Computed values

TaTi$_2$Si$_3$ (space group P2/m) / GGA-PBEsol / bulk modulus 153 GPa